Calculated properties

| crystal | space group | system | method | remark | result |
|---|---|---|---|---|---|
| wurtzite AlN | P63mc | Cr on Al's site, charge -2, spin 5/2, about C3v symmetry, nucleus: Al with 4 N at 1.87 to 1.90 Å, 5.3 Å from the atom with the most spin, mean of 6 alike | r2SCAN on HSE06 geometries | - | e²qQ/h of ²⁷Al 2.15 MHz; spin-up minus spin-down electron count in the atom's Voronoi cell 0.003 electrons |
| Ti2N | P42/mnm | anti-rutile-type structure, in tension along [001], other stresses relaxed | r2SCAN | - | stored elastic energy at 15% elongation 243.2 meV/atom; stored elastic energy at 17.5% elongation 309.9 meV/atom; stored elastic energy at 20% elongation 379.5 meV/atom; stored elastic energy at 22.5% elongation 450.9 meV/atom; stored elastic energy at 25% elongation 523.1 meV/atom; stored elastic energy at 27.5% elongation 595.4 meV/atom |
| aqueous conversion of [Cu(C5H8NO2)(H2O)4]⁺ (octahedral, doublet, ligand bound by 1 amine N and 1 carboxyl O) to [Cu(C5H8NO2)(H2O)2]⁺ (square planar, doublet, ligand bound by 1 amine N and 1 carboxyl O) | - | balanced by liquid water; ligand, in any protonation state: L-prolinate | LC-ωPBE-D3(BJ)/SMD//B3LYP-D4 with no outer waters | not checked against measurements | Gibbs energy change under standard-state conditions at 25 °C -3.4 kJ/mol |
| (111)-oriented bixbyite Y2O3 with a clean surface | - | reaction YCl3(NH3)* + NH3(g) → YCl3(NH3)2* at a top Y atom (originally bonded to 5 O), 1.94 nm² cell | RPBE//r2SCAN+rVV10 | not checked against measurements; a state may be metastable | reaction energy of the ligand's uptake 0.04 eV |
| reconstructed amorphous Si3N4 containing F and NH, after uptake of 5.2 HF per nm² | - | 1.16 nm² cell | r2SCAN+rVV10 | a rebuilt layer, which a real surface needn't reach; from a provisional projection; one patch of a glass that a learned potential made | mean ICOHP in the starting surface of the nitrogen–silicon back bonds that remain intact, surface N subsequently bonded to 1 added H -7.86 eV; mean ICOHP of remaining nitrogen–silicon back bonds after the modification at surface N attached to 1 added H -8.31 eV |
| interstitial H in amorphous In-Hf-Zn oxide (In:Hf:Zn = 3:1:2) | - | 145-atom sample no. 1 | r2SCAN + transition-state theory | a learned potential made the glass; not checked against measurements | H/D isotope effect on diffusivity (DH/DD) at 100 °C 2.1; H/D isotope effect on diffusivity (DH/DD) at 200 °C 1.9; H/D isotope effect on diffusivity (DH/DD) at 300 °C 1.7; H/D isotope effect on diffusivity (DH/DD) at 400 °C 1.6 |
| bare Ru(10-10) | - | ordered monolayer of the phosphonic acid C12H27O3P (R-PO(OH)2 → RPO3H* + ½ H2, R = dodecyl), 4.36 molecules per nm², 1 per cell | rev-vdW-DF2 | not checked against measurements | per-molecule reaction energy ΔEr (from the uncoated surface and gaseous reactant, ΔEr < 0 favorable) -3.33 eV; SAM formation energy per area vs the unfunctionalized surface and gas-phase precursor (favorable when negative) -14.5 eV/nm²; work function of the bare surface 5.11 eV |
| α-Al2O3 | - | (Zn_{Al}–N_{O}) defect complex, charge +1, spin 1/2, about C1 symmetry, nucleus: Al with 5 O at 1.86 to 1.96 Å and 1 N at 2.03 Å, 2.03 Å from the atom with the most spin | PBEsol on HSE06 geometries | this charge is never the stable one; the isotropic part lacks core polarization | isotropic ²⁷Al HFCC -18.0 MHz; ²⁷Al anisotropic hyperfine constant b (A∥ = a + 2b) 0.60 MHz |
| amorphous mixed oxide of indium, gallium and zinc in the atomic proportions 3:2:1 | - | O atom (bonded to 3 In and 1 Zn; 3.00 Å from the defect) at interstitial H (charge +1; as a hydroxyl; nearest metals Zn at 2.4 Å, Ga at 2.5 Å, Zn at 2.5 Å, In at 2.9 Å and In at 3.1 Å) | HSE06 on r2SCAN geometries | such values missed their lab check; a learned potential made the glass; the sign means little, as η is near 1 | C_Q (e²qQ/h) of ¹⁷O -2.56 MHz |
| monoclinic ZrO2 | - | (Sr_{Zr}–C_{O}) defect complex, charge +1, spin 1/2, on the O site with 3 Zr at a mean 2.09 Å, about C1 symmetry, nucleus: Sr with 6 O at 2.31 to 2.44 Å and 1 C at 2.54 Å, part of the defect, 2.54 Å from the atom with the most spin | PBEsol on HSE06 geometries | this charge is never the stable one | ⁸⁷Sr quadrupolar coupling constant CQ 82.7 MHz; spin-up minus spin-down electron count in the atom's Voronoi cell 0.014 electrons |
| 2H-MoTe2:Sb (P63/mmc, 6.25% Te-site substitution, [Sb] = 1.6×10²¹ cm⁻³) | - | bulk layered crystal, periodic array of neutral dopants, at the undoped r2SCAN+rVV10 lattice, no spin-orbit coupling | TASK on r2SCAN+rVV10 geometries | not checked against measurements | E_K − Ec in the undoped host 0.027 eV; doped-minus-undoped energy of the conduction valley at K relative to the conduction band edge 0.022 eV; depth of the valence valley at K below the valence band edge in the undoped host 0.038 eV; change on doping of the energy by which the K valence valley sits below EV 0.115 eV |
| dissociation step *cyclo[CH2CH2CHCHCH] → *CpH + *H on the (0001) surface of Ti5Si3 (Si/Ti-terminated) | - | - | rev-vdW-DF2 | not checked against measurements; the program warned about an electronic state | reaction energy at infinite separation of the adsorbed species -0.91 eV |
| SiH2I2* ⟶ SiHI2* + H* on a 3.4 nm⁻² EtCp-precovered, Si-terminated CoSi2(111) surface | - | 1.49 nm² cell | rev-vdW-DF2 | the layer has a lower arrangement that the search missed; the barrier may be too low, as DFT didn't follow the whole path | r(Si···H) of the scissile bond in the transition structure 2.17 Å; TS imaginary mode frequency with a frozen slab (absolute value) 162 1/cm; net Bader charge of the adsorbate at the transition state -0.64 e; change in forward activation energy on including zero-point energy -0.13 eV |
| ZnSe (space group F-43m) doped with I to 1.4×10²¹ cm⁻³ (6.25% substitution of Se) | - | periodic array of neutral dopants, at the undoped r2SCAN lattice, no spin-orbit coupling | HSE06 on r2SCAN geometries | this method missed its lab check; the sampled k-points may miss some valleys | optical band gap widening (undoped host, same electron concentration, jellium background) 1.495 eV; electron optical effective mass (undoped host, same electron concentration, jellium background) 0.388 m_e; unscreened plasma energy Ep of the undoped host with an equal conduction-electron density on a uniform positive background 2.21 eV |
| tetragonal rutile SnO2 | - | Hg_{Sn} defect, net spin 2 μB at charge 0 and 1 μB at charge -1 | DD-r2SCAN + one-dimensional multiphonon theory with HSE06 coupling | from an extrapolated curve; depends on where the coupling is taken; such values missed their lab check badly, and real capture can be far faster | σn (direct multiphonon, 300 K, q = 0) 7.5e-19 cm² |
| reaction of H2O2 with Sn(OH)2F–OSn(OH)3 (model compound for SnO2) in water that cleaves the Sn–O linkage but not the reagent's O–O bond | - | 3 further explicit waters, etchant at 1 mol/L, a path on which the metal first binds the new group | LC-ωPBE-D3(BJ)/SMD//B3LYP-D4 | this method missed its lab check; includes the metal's uptake of water; the metal may hold too few waters; forms with a further bridge, which can be much lower, were left out | Gibbs free energy of the product complex relative to the separated reactants at 25 °C -59.6 kJ/mol |
| monoclinic HfO2 | P21/c | Ni on Hf's site, charge -2, 2 unpaired electrons, no free-carrier scattering, 1e20 defects/cm³ | HSE06 (partly with r2SCAN force constants) + T-matrix and Boltzmann transport | the same calculation in r2SCAN missed its lab check on dopants that give free carriers; the defect's scattering is probably a little low; leaves out scattering by the defect's spin or reorientation; the host's anharmonic force constants fit less well than usual | average inverse relaxation time for phonon-defect scattering at 1.5 THz (force-constant change ΔK only) 7.7 ns⁻¹; average inverse relaxation time for phonon-defect scattering at 2 THz (force-constant change ΔK only) 80 ns⁻¹; average inverse relaxation time for phonon-defect scattering at 3 THz (force-constant change ΔK only) 70 ns⁻¹; average inverse relaxation time for phonon-defect scattering at 4 THz (force-constant change ΔK only) 60 ns⁻¹; average inverse relaxation time for phonon-defect scattering at 6 THz (force-constant change ΔK only) 79 ns⁻¹; average inverse relaxation time for phonon-defect scattering at 8 THz (force-constant change ΔK only) 80 ns⁻¹ |
| transition state of the gas-phase ligand exchange Pt(CH3)2(cod) + Al(CH3)2Cl → Pt(CH3)(cod)Cl + Al(CH3)3 | - | singlet path; cod: 1,5-cyclooctadiene | ωB97X-D3(BJ) | - | r_Al–C (forming bond) 2.01 Å; Mayer's bond order for the nascent aluminum-carbon bond 0.85 |
| GaP (space group F-43m) doped with Si to 1.5×10²¹ cm⁻³ (6.25% substitution of Ga) | - | periodic array of neutral dopants, at the undoped r2SCAN lattice, no spin-orbit coupling | HSE06 on r2SCAN geometries | this method missed its lab check; the sampled k-points may miss some valleys | EF − EV 2.502 eV; electron conductivity effective mass 0.412 m_e; bare plasma energy 2.27 eV |
| amorphous mixed oxide of indium, gallium and zinc in the atomic proportions 4:1:1 | - | defect-free | r2SCAN | such values missed their lab check; a learned potential made the glass | mean size of the quadrupole coupling C_Q of ⁶⁷Zn, highest of 7 quenched samples 30.5 MHz; 1σ spread in mean magnitude of C_Q for ⁶⁷Zn between 7 independently quenched samples 4.1 MHz; gallium-71 mean absolute C_Q (average of 7 quenched samples) 15.8 MHz; mean size of the quadrupole coupling C_Q of ⁷¹Ga, lowest of 7 quenched samples 13.6 MHz; mean size of the quadrupole coupling C_Q of ⁷¹Ga, highest of 7 quenched samples 17.9 MHz; 1σ spread of the average magnitude of the ⁷¹Ga nuclear quadrupole coupling constant (C_Q) over 7 quenched structures 1.6 MHz |
| ZrHfO4 | Pc | (La_{Zr}–Ga_{Hf}) defect complex, polar orthorhombic phase, Hf and Zr in alternate (001) planes, charge -2 | r2SCAN | such values missed their lab check | defect-induced change in the 1s binding energy of one oxygen atom 1.0 Å from the center of the defect (initial-state model, relative to the perfect crystal) -0.62 eV; defect-induced change in the 1s binding energy of one oxygen atom 2.1 Å from the center of the defect (initial-state model, relative to the perfect crystal) -0.43 eV; defect-induced change in the 1s binding energy of one oxygen atom 2.2 Å from the center of the defect (initial-state model, relative to the perfect crystal) -0.14 eV; defect-induced change in the 1s binding energy of one oxygen atom 2.6 Å from the center of the defect (initial-state model, relative to the perfect crystal) -0.32 eV; defect-induced change in the 1s binding energy of one oxygen atom 2.9 Å from the center of the defect (initial-state model, relative to the perfect crystal) -0.70 eV; defect-induced change in the 1s binding energy of one oxygen atom 3.0 Å from the center of the defect (initial-state model, relative to the perfect crystal) -0.38 eV |
| bare WC(0001), ending in W | - | ordered monolayer of the thiol C12H26S (R-SH → RS* + ½ H2, R = dodecyl) | rev-vdW-DF2 | this kind of calculation missed its lab check | grafting density giving the lowest per-molecule energy (of 3.9, 4.55 and 5.47) 3.90 molecules/nm² |
| Q³ α-cristobalite SiO2(101) surface (4.9 SiOH nm⁻²) | - | band of the O-H stretch of weakly hydrogen-bonded OH bonded to Si (one mode per cell) at the reacting site before the step Zn-O-H* + Hf(NMe2)4 → Zn-O-Hf(NMe2)3* + HNMe2 (earlier: ZnMe2 binds at O-H and loses Me as CH4, then H2O replaces the grafted group's Me with OH, releasing CH4), 1.6 nm² cell | r2SCAN+rVV10 | such values missed their lab check in r2SCAN+rVV10; rough for a hydrogen-bonded group | fundamental frequency in the Morse oscillator model 3507 1/cm |
| perovskite SrTiO3 with 4 Ba for Sr in 8 formula units | - | one quasi-random cell, (110) film at -2% biaxial strain, space group Ama2, pseudocubic axes a ≤ b, single domain at 0 K and fixed strain | r2SCAN+rVV10 with PBEsol's Born charges and ε∞ | this method missed its lab check; for one orientation of the dopants; seems to include a switch that may be irreversible; the cell is polar, so this may be a frozen ferroelectric's response; omits the quantum motion that keeps real SrTiO3 non-polar | large-signal out-of-plane permittivity over ±1 MV/cm 355; through-thickness polarization induced by a 1 MV/cm field (polarity with the weaker response) 5.25 μC/cm²; electrostatic energy density stored at 1 MV/cm in the dielectrically stiffer direction along the film normal 2.46 J/cm³ |
| outward diffusion of N at the stepped Ir(211) surface | - | the most weakly bound atom of an adsorbed layer of 5.5 N atoms/nm² (4 per cell), with the others left on the surface, from its most stable site 2.15 to 4.3 Å deep to that up to 2.15 Å deep | rev-vdW-DF2 | not checked against measurements | overall barrier height excluding zero-point energy 1.64 eV; ZPE(TS) − ZPE(IS) -0.04 eV; preexponential factor A at 300 °C 9.6e+12 s⁻¹ |
| solid Pr(C13H23)3 (C13H23 has SMILES C=C(C=C([CH2-])C(C)(C)C)C(C)(C)C) | - | molecular crystal, space group P-1, 2 formula units per primitive cell | rev-vdW-DF2 | - | average Pr–C bond length 2.860 Å; minimum intermolecular H–H distance 2.21 Å; shortest intermolecular d(C···H) 2.83 Å; minimum intermolecular C–C distance 3.62 Å |
| decomposition of Al(CH3)3* to Al(CH3)2* + CH3* on Al-terminated Al3Ta(110) with an overlayer of 17.2 Al atoms nm⁻² | - | 1.4 nm² cell | harmonic transition-state theory on optB88-vdW//rev-vdW-DF2 | the same calculation in rev-vdW-DF2 missed its lab check on clean surfaces' barriers; the surface itself rearranges | log10 of the forward rate constant in s⁻¹ at 200 °C 10.7; log10 of the forward rate constant in s⁻¹ at 300 °C 11.0; log10 of the forward rate constant in s⁻¹ at 400 °C 11.2; log10(k_rev/s⁻¹) at 300 °C, per site at unit coverages 11.4; log10 of the probability of reaction per surface impingement from the gas at 300 °C -0.1 |
| AlInP2 | P-4m2 | W_{i} defect | DD-RSH-CAM | a lower state may be missing; this method missed its lab check on levels | zero-phonon line for hole capture in charge state 0 1.37 eV; Franck–Condon shift for hole capture at charge 0 0.18 eV; mean phonon energy ħω for hole capture at q = 0 31 meV; Huang–Rhys factor S (lower bound, hole capture, q = 0) 5.9; crossing-point barrier for nonradiative multiphonon hole capture by the center in charge state 0 1.91 eV; PL band maximum ħω_max for radiative capture of a VBM hole in charge state 0 1.18 eV |
| a free-standing (110) film of 6 cation layers cut from rutile (P42/mnm) SnO2 | - | 2×1 cell, bare, doped with 1 Zn for Sn and 1 O vacancy per 43 Å² cell, dopants in the outermost cation layer | r2SCAN+rVV10 | not checked against measurements; the k-mesh can miss a band edge | IP (surface near the dopants) 7.00 eV; energy from the valence band maximum to the vacuum level at the far face 7.69 eV; electron affinity Eea of the film face nearer the dopant atoms 5.80 eV; EA (far face) 6.49 eV; calculated Eg (counting any surface states) 1.2 eV |
| a free-standing (001) film of 6 cation layers cut from monoclinic (P21/c) Hf0.5Zr0.5O2 | - | Hf and Zr in alternate planes, 2×1 cell, bare, doped with 1 La for Hf and 1 interstitial H per 53 Å² cell, dopants in the middle layers | LDA on r2SCAN+rVV10 geometries | not checked against measurements; its sign can depend on which middle layer the dopants took | change in vacuum level difference upon doping (initially higher-E_vac face minus initially lower-E_vac face) -0.22 eV |
| reaction TiCpCl3* → TiCl3* + (Cp)* on Si-terminated C54-TiSi2(111) precovered with 8.8 Si per nm² | - | 1.36 nm² cell | RPBE//rev-vdW-DF2 | the reactant is unbound in this method, so this means little | transition-state energy relative to the adsorbed reactant 2.13 eV |
| reaction Hf(CH3O)(MeCp)(CH3)* → Hf(CH3O)(MeCp)* + CH3* on Hf/N-terminated HfN(100) | - | - | rev-vdW-DF2 | this method missed its lab check; the saddle has no imaginary mode on a rigid slab | transition-state energy relative to the adsorbed reactant 0.70 eV |